ωB97M-V//ωB97X-D3(BJ) predicts that the gas-phase oxidative addition IrH(CO)3 + HCl → IrH2Cl(CO)3 (remark: this method missed its lab check on activation energies) has a ΔH‡(298 K) relative to separated reactants on the singlet surface of 36.4 kJ mol⁻¹.
PBE0-D3(BJ)//ωB97X-D3(BJ) gives the exchange reaction BCl₃(g) + SiH₃N(CH₃)₂(g) → BCl₂N(CH₃)₂(g) + SiH₃Cl(g) (remark: not checked against measurements) a ΔH‡(298 K) relative to separated reactants on the singlet surface of -31.5 kJ mol⁻¹.
r2SCAN-D4//ωB97X-D3(BJ) gives the gas-phase insertion SiH3CH3 + SiH2 → CH3SiH2SiH3 (remark: the same calculation in ωB97M-V missed its lab check on activation energies) a ΔH‡(298 K) relative to separated reactants on the singlet surface of -84.8 kJ mol⁻¹.
r2SCAN-D4//PBE0-D3(BJ) predicts that the gas-phase reaction BMe2(NHEt) → BHMe2 + HN=CHMe (remark: not checked against measurements; the saddle lies below the separated products) has a single-step barrier height in enthalpy at 298 K of 217.8 kJ mol⁻¹.
CCSD(T)//ωB97X-D3(BJ) gives the gas-phase oxygen transfer RhCp + N2O → RhOCp + N2 (remark: the same calculation in ωB97M-V missed its lab check on activation energies; its basis overbinds saddles with such heavy atoms, so the barrier is probably too low) an activation enthalpy ΔH‡ at 298 K for the triplet pathway from isolated reactants of -55.5 kJ mol⁻¹.
r2SCAN-D4//PBE0-D3(BJ) predicts that the gas-phase reaction Sc(OMe)3 + NH3 → Sc(NH2)(OMe)2 + MeOH (remark: not checked against measurements; the saddle lies below the separated products; the reactants first form a complex; the barrier from the reactants' complex may be much higher) has a one-step enthalpic barrier at 298 K, measured from the isolated reactants of -28.8 kJ mol⁻¹.
RPBE//PBE0-D3(BJ) predicts that the gas-phase reaction Co(Me-amd)2 → Co(Me-amd)(CH3) + CH3NCNCH3 (Me-amd: N,N'-dimethylacetamidinate) (remark: the same calculation in ωB97M-V missed its lab check on main-group barriers; a ground state's spin is unsure; a bond opens before this saddle, over an unknown barrier) has an activation enthalpy of an individual reaction step at 298 K of 196.0 kJ mol⁻¹.
PBE0-D3(BJ)//ωB97X-D3(BJ) predicts that the exchange reaction MoO₂Cl₂(g) + AlH(CH₃)₂(g) → MoH(O)₂Cl(g) + Al(CH₃)₂Cl(g) (remark: not checked against measurements; the saddle lies below the separated products) has a ΔH‡(298 K) relative to separated reactants on the singlet surface of -86.3 kJ mol⁻¹.
PBE0-D3(BJ)//ωB97X-D3(BJ) predicts that the exchange reaction IrCl₃(g) + Zn(C₂H₅)₂(g) → Ir(C₂H₅)Cl₂(g) + Zn(C₂H₅)Cl(g) (remark: not checked against measurements; strong spin-orbit coupling is left out) has an activation enthalpy ΔH‡ at 298 K for the triplet pathway from isolated reactants of -66.2 kJ mol⁻¹.
ωB97M-V//PBE0-D3(BJ) gives the gas-phase reaction Co(iPr-amd)2 + NH3 → Co(NH2)(iPr-amd) + HiPr-amd (iPr-amd: N,N'-diisopropylacetamidinato) (remark: not checked against measurements; the saddle lies below the separated products; the reactants first form a complex; the barrier from the reactants' complex may be much higher) a one-step enthalpic barrier at 298 K, measured from the isolated reactants of -10.0 kJ mol⁻¹, a Gibbs free energy of activation at 298 K and 1 bar (one step, relative to separated reactants) of 42 kJ mol⁻¹, a Gibbs free energy of activation at 500 K and 1 bar (one step, relative to separated reactants) of 76 kJ mol⁻¹ and a Gibbs free energy of activation at 700 K and 1 bar (one step, relative to separated reactants) of 110 kJ mol⁻¹.
PBE0-D3(BJ) gives the gas-phase reaction Bi(OtBu)3 + NH3 → Bi(NH2)(OtBu)2 + tBuOH (remark: not checked against measurements; the barrier from the reactants' complex may be much higher) a one-step enthalpic barrier at 298 K, measured from the isolated reactants of 53.5 kJ mol⁻¹ and a ΔS‡ (298 K, 1 bar), one step, relative to separated reactants of -169 J/(mol K).
PBE0-D3(BJ) gives the gas-phase reaction RuF5 + SiH4 → RuHF4 + SiH3F (remark: not checked against measurements; the reactants first form a complex; oxidative addition wasn't searched) a one-step enthalpic barrier at 298 K, measured from the isolated reactants of -49.2 kJ mol⁻¹ and a ΔS‡ (298 K, 1 bar), one step, relative to separated reactants of -145 J/(mol K).
optB88-vdW//PBE0-D3(BJ) predicts that the gas-phase reaction AlCpI2 → AlCp + I2 (remark: the same calculation in ωB97M-V missed its lab check on main-group barriers; the saddle lies below the separated products; a bond opens before this saddle, over an unknown barrier) has an activation enthalpy of an individual reaction step at 298 K of 229.7 kJ mol⁻¹.
r2SCAN-D4//PBE0-D3(BJ) predicts that the gas-phase reaction MoBr4 + SiH4 → MoHBr3 + SiH3Br (remark: not checked against measurements; oxidative addition wasn't searched) has a one-step enthalpic barrier at 298 K, measured from the isolated reactants of 92.8 kJ mol⁻¹.
ωB97M-V//PBE0-D3(BJ) predicts that the gas-phase reaction P(nPr)3 → PH(nPr)2 + propene (remark: not checked against measurements) has a single-step barrier height in enthalpy at 298 K of 306.2 kJ mol⁻¹, a ΔG^‡ for one step at 298 K, 1 bar of 304 kJ mol⁻¹, a ΔG^‡ for one step at 500 K, 1 bar of 302 kJ mol⁻¹ and a ΔG^‡ for one step at 700 K, 1 bar of 299 kJ mol⁻¹.
ωB97M-V//ωB97X-D3(BJ) predicts that the gas-phase silylation ScCp3 + SiH4 → Sc(SiH3)Cp2 + CpH (remark: not checked against measurements) has a ΔH‡(298 K) relative to separated reactants on the singlet surface of 113.8 kJ mol⁻¹.
CCSD(T)//ωB97M-V gives the gas-phase reaction cyclo[C(CH3)(SiH3)CHCHCHCH] → cyclo[CH(CH3)CHCHCHCH] + SiH2 (remark: the same calculation in ωB97M-V missed its lab check on main-group barriers) an activation enthalpy of an individual reaction step at 298 K of 276.6 kJ mol⁻¹.
r2SCAN-D4//ωB97X-D3(BJ) predicts that the gas-phase ligand exchange Pt(CH3)3Cp + BH3 → PtH(CH3)2Cp + BH2CH3 (remark: not checked against measurements) has a ΔH‡(298 K) relative to separated reactants on the singlet surface of 41.0 kJ mol⁻¹.
CCSD(T)//ωB97X-D3(BJ) gives the exchange reaction NbF₅(g) + SiCl₄(g) → NbClF₄(g) + SiCl₃F(g) (remark: not checked against measurements; its basis overbinds saddles with such heavy atoms, so the barrier is probably too low) a ΔH‡(298 K) relative to separated reactants on the singlet surface of 58.5 kJ mol⁻¹.
PBE0-D3(BJ) predicts that the gas-phase reaction Ga(NEtMe)3 + H2S → Ga(NEtMe)2(SH) + HNEtMe (remark: not checked against measurements; the reactants first form a complex; the barrier from the reactants' complex may be much higher) has a one-step enthalpic barrier at 298 K, measured from the isolated reactants of -19.0 kJ mol⁻¹ and a ΔS‡ (298 K, 1 bar), one step, relative to separated reactants of -168 J/(mol K).
r2SCAN-D4//PBE0-D3(BJ) gives the gas-phase reaction Zn(NHMe)2 → ZnH(NHMe) + HN=CH2 (remark: not checked against measurements) a single-step barrier height in enthalpy at 298 K of 163.0 kJ mol⁻¹.
ωB97M(2)//PBE0-D3(BJ) predicts that the gas-phase reaction Zn(NMe2)2 + NH3 → Zn(NH2)(NMe2) + HNMe2 (remark: not checked against measurements; the barrier from the reactants' complex may be much higher) has a one-step enthalpic barrier at 298 K, measured from the isolated reactants of 4.2 kJ mol⁻¹.
PW6B95-D3(BJ)//ωB97X-D3(BJ) gives the abstraction reaction MoF₅ + H → MoF₄ + HF in the gas phase (remark: the same calculation in ωB97M-V missed its lab check on activation energies) an activation enthalpy ΔH‡ at 298 K for the triplet pathway from isolated reactants of 26.4 kJ mol⁻¹.
ωB97M-V//ωB97X-D3(BJ) predicts that the gas-phase insertion Zn(CH3)2 + SiF2 → Zn(SiF2CH3)(CH3) (remark: this method missed its lab check on activation energies) has a ΔH‡(298 K) relative to separated reactants on the singlet surface of 7.4 kJ mol⁻¹.